Calculations on a substrate-free HfO2 film with a thickness of 5 cation layers, cut parallel to the (111) plane of the polar Pca21 crystal (polar axis: c, adsorbed H2O: 4 per face, cell area: 45 Å²) with r2SCAN+rVV10 (remark: not checked against measurements) yield an ECoN in cation layer 1 (numbered from the positive face of the polarization) of 6.4, an ECoN in cation layer 2 (numbered from the positive face of the polarization) of 6.6, an ECoN in cation layer 3 (numbered from the positive face of the polarization) of 6.6, an ECoN in cation layer 4 (numbered from the positive face of the polarization) of 6.6 and an ECoN in cation layer 5 (numbered from the positive face of the polarization) of 6.6.
Calculations on WO2I2(ads) → WO2I(ads) + I(ads) on Si-terminated tetragonal WSi2(112) with harmonic transition-state theory on optB88-vdW//rev-vdW-DF2 (remark: the same calculation in rev-vdW-DF2 missed its lab check on barriers; the saddle is mainly another motion than the bond's breaking) yield a log10 of the reverse rate constant in s⁻¹ at 300 °C, per site at unit coverages of 2.6 and a log10 of the reaction probability per gas-surface collision at 300 °C of 0.0.
With HSE06, we obtain for a vanadium substitutional on Ga in monoclinic indium gallium zinc oxide (space group P2/m) (Ga and Zn ordered in rows, charge +1, spin 1/2, about Cs symmetry, nucleus: O with 1 V at 1.86 Å, 1 Ga at 1.93 Å and 1 Zn at 2.04 Å, 1.86 Å from the atom with the most spin, mean of 2 alike) a ¹⁷O HFC principal value Aii (lowest in magnitude) of 6.79 MHz, a ¹⁷O HFC principal value Aii (second largest in magnitude) of 7.93 MHz, a principal component of A(¹⁷O) with the largest absolute value of -10.3 MHz and a core contribution to the ¹⁷O Fermi contact term of 1.66 MHz.
Calculations on the reaction Si-H + H2O → Si-OH + H2 of one molecule with one Si-H bond in hydrogenated amorphous silicon carbide (a-SiC:H, 42 at.% H, Si40C44H60 cell) (at one 1.48 Å bond picked as typical, with the attacked Si bonded to H at 1.48, C at 1.87, C at 1.89 and C at 1.90 Å, and the leaving H to 1 Si, in the product) with r2SCAN+rVV10 (remark: the glass is a bond-switching model) yield a distance between the attacked Si and the O of the molecule of 1.66 Å.
Calculations on Ta in an interstitial position (Ta_i) in 4H-carborundum (space group P6_3mc) (4H host, defect charge -1) with r2SCAN yield an average Bader charge of 3 Si atoms 4.0 Å from the defect center of 2.79 e and a C Bader charge (one atom, 4.8 Å from the defect center) of -2.75 e.
Calculations on a Zn atom (bonded to 4 O at 1.91 to 2.08 Å) in non-crystalline In–Ga–Zn oxide with [In]:[Ga]:[Zn] = 1:1:2 (pristine structure from quench run 1) with LAK on r2SCAN geometries (remark: such values missed their lab check; a learned potential made the glass) yield an electric quadrupole interaction constant C_Q(⁶⁷Zn) of 20.6 MHz.
Calculations on gaseous Mo(CO)3(PF3)⁺ (doublet, cation of: tricarbonyl(trifluorophosphine)molybdenum) with r2SCAN-D4//ωB97X-D3(BJ) yield a change in electronic energy from doublet to quartet of 0.54 eV.
With PBEsol, we obtain for vacancy-mediated vanadium diffusion on the Al sublattice in aluminium (path: the lowest for long-range travel) (remark: this method missed its lab check) a ΔVm (> 0 if the migration barrier rises under compression) of 5.3 Å3, a biaxial strain sensitivity of the activation energy for migration, (111) plane, tension positive, signed minimum over orientations of -53 meV/%, a strain derivative of the migration barrier for biaxial strain in the (111) plane (tensile positive), maximum over orientations of -8 meV/%, a smallest signed change in migration barrier per unit tensile strain over all orientations, uniaxial stress along [100] of -75 meV/% and a highest change in migration barrier per unit tensile strain over all orientations, uniaxial stress along [100] of 25 meV/%.
With ωB97M-V/SMD//B3LYP-D4 with no outer waters, we obtain for [MoO2(C3H4O3)(OH)(H2O)]⁻(aq) (distorted octahedral, singlet, ligand bound by 1 alcohol O and 1 carboxyl O; ligand, in any protonation state: L-lactate) an E(HOMO) of -9.802 eV, an E_LUMO (possibly a diffuse state) of 0.386 eV, a ΔG_solv (implicit solvent) of -286.5 kJ mol⁻¹ and a total dipole moment (COM origin) of 7.15 D.
With HSE06-D3(BJ)//r2SCAN+rVV10, we obtain for the reaction Sr* + 2 F* + Si(CH3)3(OCH3)(g) → Sr vacancy + SrF(OCH3)(g) + SiF(CH3)3(g) at a top Sr atom (originally bonded to 7 F) on SrF2(111) facet (1.29 nm² surface cell) (remark: r2SCAN+rVV10 missed its lab check on which materials etch) an overall reaction energy per atom removed of 6.82 eV.
With RPBE + Boltzmann transport, we obtain for orthorhombic YNi4Si (yttrium nickel silicide) (space group Cmmm) (cell chosen so that a < b) (remark: the same calculation in r2SCAN missed its lab check) an electron-phonon resistivity at 373 K along [100] of 27.6 μΩ-cm, an electron-phonon resistivity at 373 K along [010] of 17.0 μΩ-cm, an electron-phonon resistivity at 373 K along [001] of 21.3 μΩ-cm and an orientationally averaged phonon-limited resistivity at 373 K of 21.2 μΩ-cm.
Calculations on the etch step (*Ge)GeCl3 + Cl(g) → *Ge• + GeCl4(g) (Cl• breaking the last Ge-Ge back bond; once the site has reacted with 2 Cl2) on Si0.5Ge0.5(100)-(2×1), with one Cl on each dimer atom (at a site where one Ge atom starts bonded to Cl at 2.17, Cl at 2.17, Cl at 2.18, Ge at 2.57 Å, 1.22 nm² cell) with HSE06-D3(BJ)//r2SCAN+rVV10 (remark: not checked against measurements; includes the strain of a crowded layer; one random arrangement of the alloy; without the halogen atom's spin-orbit coupling) yield an initial-state adsorption energy E_ads (negative values indicate binding) of -0.30 eV, a ΔE (separated reactants → separated products) of -3.11 eV and an energy of the adsorbed product state with respect to the separated reactants of -3.55 eV.
With rev-vdW-DF2//r2SCAN+rVV10, we obtain for the etch step (*N)2(*NH)SiF + HF(g) + H2O(g) → (*N)2SiF2···*NH2 + H2O(g) (HF adding across the Si-N back bond (to *NH), with H2O as the proton's relay) on β-Si3N4(0001) with 6.0 OH and 6.0 NH per nm² (1.50 nm² cell) (remark: not checked against measurements; the surface is metastable, as it has a lower form) an energy of co-adsorption of both molecules prior to reaction (exothermic negative) of -1.12 eV, a ΔE_rxn with reactants and products at infinite separation of 0.29 eV, an energy change on forming the adsorbed products from the separated reactants of -0.14 eV and a desorption energy E_des of the volatile product of 0.43 eV.
Calculations on hexagonal LuRh3B2 (lutetium rhodium boride) (space group P6/mmm) (cell and coordinates from the r²SCAN meta-GGA) with r2SCAN + spin-orbit coupling + Boltzmann transport with a constant relaxation time (remark: the same calculation in r2SCAN missed its lab check on Hall coefficients for a constant mean free path; may not be converged; so anisotropic that a polycrystal's value can lie far from the mean) yield a low-field Hall coefficient R0 for H ∥ a at T = 295 K of 1.90 ×10⁻¹⁰ m³/C, a low-field ordinary RH (295 K, H ∥ c) of 0.577 ×10⁻¹⁰ m³/C and a direction-averaged ordinary low-field Hall coefficient RH at 295 K (negative for electrons) of 1.46 ×10⁻¹⁰ m³/C.
Calculations on an O atom (bonded to 1 In, 1 Ga and 1 Zn at 1.84 to 2.06 Å) in amorphous In-Ga-Zn oxide (In:Ga:Zn = 3:1:2) (defect-free, quenched sample 5) with r2SCAN (remark: such values missed their lab check; a learned potential made the glass) yield a ¹⁷O C_Q of 5.57 MHz and an asymmetry ηQ of the quadrupole coupling tensor of 0.29.
With r2SCAN, we obtain for In2O3 (Ia-3) with F on 2.08% of the O sites (9.5×10²⁰ cm⁻³) (periodic array of neutral dopants, at the undoped r2SCAN lattice, no spin-orbit coupling) (remark: not checked against measurements) a free electrons per dopant of 1.